Calculated properties

At the DFT-HSE06 level, Si substituting for Al, Ga or In at the In0.5Al0.5P/In0.5Ga0.5P(001) interface (1.55 x 10^14 cm^-2) shows a dopant energy at the interface relative to that in bulk In0.5Ga0.5P of 0.01 eV, a dopant energy at the interface relative to that in bulk In0.5Al0.5P of -0.15 eV and an energy change on moving the impurity from the interior of In0.5Ga0.5P to the interior of In0.5Al0.5P of 0.16 eV. At the DFT-r2SCAN level, the Ge/Si(111) heterojunction with Se on an interfacial Ge or Si site (1.95 x 10^14 cm^-2) shows an energy change on moving the impurity from bulk silicon to the interface of 0.02 eV, an energy change on moving the impurity from bulk germanium to the interface of -0.18 eV and an E(impurity in Ge) − E(impurity in Si) of 0.20 eV. At the DFT-HSE06 level, interfacial Cd occupying Ga or In lattice sites in the In0.25Ga0.75As/GaAs(001) heterostructure (1.56 x 10^14 cm^-2) shows a dopant energy at the interface relative to that in bulk GaAs of -0.23 eV, a dopant energy at the interface relative to that in bulk In0.25Ga0.75As of 0.06 eV and an energy change on moving the impurity from the interior of GaAs to the interior of In0.25Ga0.75As of -0.28 eV. At the DFT-HSE06 level, Si0.5Ge0.5 on (111) Si with Bi substitution for either Ge or Si at the interface (1.95 x 10^14 cm^-2) (remark: the alloy is an ordered stand-in) shows an energy change on moving the impurity from bulk silicon to the interface of -0.01 eV, a dopant energy at the interface relative to that in bulk Si0.5Ge0.5 of -0.07 eV and a relative solute energy in bulk Si0.5Ge0.5 (solute in bulk Si taken as zero) of 0.06 eV. According to DFT-r2SCAN, S in place of As at the interface of Pt(001) on GaAs(001) (1.56×10¹⁴ per cm²) (remark: the reference site may not be converged; an idealized interface; this method failed its lab check on Si and Ge) has a dopant energy at the interface relative to that in bulk GaAs of -1.18 eV. At the DFT-r2SCAN level, C in place of Ge at the interface of GaAs on Ge(001) (0.78×10¹⁴ per cm²) shows an energy change on moving the impurity from bulk germanium to the interface of -0.38 eV and a shift in band alignment of GaAs with respect to germanium of 0.03 eV. According to DFT-r2SCAN, Si-site Al at the interface of TiSi2(311) (C54 structure) with silicon (111) (1.3 x 10^14 cm^-2) (remark: the contact is strongly strained; the reference site may not be converged; an idealized interface; this method failed its lab check) has an energy change on moving the impurity from bulk silicon to the interface of -1.41 eV, a ΔE_seg from C54-TiSi2 of -0.53 eV and a ΔE(Si → C54-TiSi2) for the dopant, bulk to bulk of -0.88 eV. According to DFT-HSE06, substitutional N on the Ge/Si site at the C49-TiSi2(010)/Si0.5Ge0.5(001) interface (1.62 x 10^14 cm^-2) (remark: another sort of site lies lower; an idealized interface; the same calculation in r2SCAN failed its lab check) has a dopant energy at the interface relative to that in bulk Si0.5Ge0.5 of -2.44 eV, an E_seg (bulk C49-TiSi2 → interface) of -2.35 eV, a partition energy between C49-TiSi2 and Si0.5Ge0.5 (E in C49-TiSi2 minus E in Si0.5Ge0.5) of -0.08 eV and a change in n-type Schottky barrier height (doped − undoped) of -0.01 eV. At the DFT-HSE06 level, P_Ge at the Al(001)/Ge(001) interface (1.55 x 10^14 cm^-2) (remark: the reference site may not be converged; an idealized interface; the same calculation in r2SCAN failed its lab check) shows an energy change on moving the impurity from bulk germanium to the interface of -0.94 eV. At the DFT-r2SCAN level, substitutional C on the Si site at the C49-TiSi2(010)/Si(001) interface (0.84 x 10^14 cm^-2) (remark: another sort of site lies lower; the contact is strongly strained; an idealized interface; this method failed its lab check) shows an energy change on moving the impurity from bulk silicon to the interface of -0.55 eV and an E_seg (bulk C49-TiSi2 → interface) of -0.59 eV. At the DFT-r2SCAN level, As in place of Si at the interface of IrSi(001) on Si(111) (0.65×10¹⁴ per cm²) (remark: the contact is strongly strained; an idealized interface; this method failed its lab check) shows an energy change on moving the impurity from bulk silicon to the interface of -0.65 eV and a dopant energy at the interface relative to that in bulk IrSi of -1.05 eV. According to DFT-HSE06, Ni-site Y at the interface of NiSi0.5Ge0.5(010) with Si0.5Ge0.5(001) (1.62 x 10^14 cm^-2) (remark: another sort of site lies lower; a lone dopant may differ; an idealized interface; the same calculation in r2SCAN failed its lab check) has a dopant energy at the interface relative to that in bulk NiSi0.5Ge0.5 of -1.95 eV and a change in n-type Schottky barrier height (doped − undoped) of -0.21 eV. According to DFT-r2SCAN, interstitial lithium at the interface of germanium grown on (001)-oriented silicon (0.84 x 10^14 cm^-2) has an energy change on moving the impurity from bulk silicon to the interface of -0.02 eV and an energy change on moving the impurity from bulk germanium to the interface of -0.09 eV. According to DFT-r2SCAN, Te in place of Ge at the interface of NiGe(010) on Ge(001) (1.55×10¹⁴ per cm²) (remark: a lone dopant may differ; an idealized interface; this method failed its lab check) has an energy change on moving the impurity from bulk germanium to the interface of -1.34 eV, a dopant energy at the interface relative to that in bulk NiGe of -0.53 eV and a relative solute energy in bulk NiGe (solute in bulk Ge taken as zero) of -0.81 eV. At the DFT-r2SCAN level, PtSi(110)/Si0.5Ge0.5(111) interface with In substituted for Ge or Si (1.25 x 10^14 cm^-2) (remark: an idealized interface; this method failed its lab check) shows a dopant energy at the interface relative to that in bulk Si0.5Ge0.5 of -1.13 eV, a dopant energy at the interface relative to that in bulk PtSi of -0.32 eV and an energy change on moving the impurity from the interior of Si0.5Ge0.5 to the interior of PtSi of -0.81 eV. At the DFT-r2SCAN level, Al in place of Ge or Si at the interface of Si0.5Ge0.5 on Si(111) (1.95×10¹⁴ per cm²) (remark: the alloy is an ordered stand-in) shows an energy change on moving the impurity from bulk silicon to the interface of -0.31 eV, a dopant energy at the interface relative to that in bulk Si0.5Ge0.5 of 0.05 eV and a relative solute energy in bulk Si0.5Ge0.5 (solute in bulk Si taken as zero) of -0.35 eV. According to DFT-HSE06, Cl as an interstitial at the interface of SiO2 on Si(111), graded model (1.95×10¹⁴ per cm²) (remark: another sort of site lies lower; a lone dopant may differ; an idealized interface; this method failed its lab check) has an energy change on moving the impurity from bulk silicon to the interface of -2.55 eV and an upward shift of the SiO2 band edges relative to silicon caused by the dopant of -0.13 eV. At the DFT-r2SCAN level, H in an interstitial site at the interface between WSi2(110) and the Si(111) substrate (1.95 x 10^14 cm^-2) (remark: another sort of site lies lower; a nearly equal site gives another shift; the contact is strongly strained; a lone dopant may differ; an idealized interface; this method failed its lab check) shows an energy change on moving the impurity from bulk silicon to the interface of -1.19 eV, a dopant energy at the interface relative to that in bulk WSi2 of -1.20 eV and a relative solute energy in bulk WSi2 (solute in bulk Si taken as zero) of 0.01 eV. According to DFT-r2SCAN, Pd/GaN junction, Pd(001) on GaN(0001), with Ge_Ga at the interface (1.42 x 10^14 cm^-2) (remark: the reference site may not be converged; a lone dopant may differ; an idealized interface; this method failed its lab check on Si and Ge) has a dopant energy at the interface relative to that in bulk GaN of -1.60 eV. At the DFT-HSE06 level, Sn in place of Ga or In at the interface of In0.5Ga0.5As on InP(001) (1.43×10¹⁴ per cm²) shows a dopant energy at the interface relative to that in bulk InP of -0.19 eV, a dopant energy at the interface relative to that in bulk In0.5Ga0.5As of 0.04 eV and an energy change on moving the impurity from the interior of InP to the interior of In0.5Ga0.5As of -0.23 eV. According to DFT-r2SCAN, B in place of Si at the interface of C54-TiSi2(010) on Si(001) (0.67×10¹⁴ per cm²) (remark: another sort of site lies lower; the contact is strongly strained; the reference site may not be converged; an idealized interface; this method failed its lab check) has an energy change on moving the impurity from bulk silicon to the interface of -0.91 eV and a ΔE_seg from C54-TiSi2 of -1.94 eV. According to DFT-HSE06, interstitial O at the Si0.75Ge0.25/Si(110) interface (1.19 x 10^14 cm^-2) (remark: the alloy is an ordered stand-in) has an energy change on moving the impurity from bulk silicon to the interface of -0.11 eV, a dopant energy at the interface relative to that in bulk Si0.75Ge0.25 of -0.01 eV, a relative solute energy in bulk Si0.75Ge0.25 (solute in bulk Si taken as zero) of -0.10 eV and a shift in band alignment of Si0.75Ge0.25 with respect to silicon of -0.01 eV. According to DFT-r2SCAN, interfacial C occupying As or P lattice sites in the In0.5Ga0.5As/InP(001) heterostructure (0.72 x 10^14 cm^-2) has a dopant energy at the interface relative to that in bulk InP of -0.24 eV and a dopant energy at the interface relative to that in bulk In0.5Ga0.5As of 0.07 eV. According to DFT-r2SCAN, P in place of As at the interface of In0.25Ga0.75As on GaAs(001) (1.56×10¹⁴ per cm²) has a dopant energy at the interface relative to that in bulk GaAs of -0.01 eV, a dopant energy at the interface relative to that in bulk In0.25Ga0.75As of 0.00 eV, an energy change on moving the impurity from the interior of GaAs to the interior of In0.25Ga0.75As of -0.01 eV and a band offset shift (In0.25Ga0.75As − GaAs) of 0.00 eV.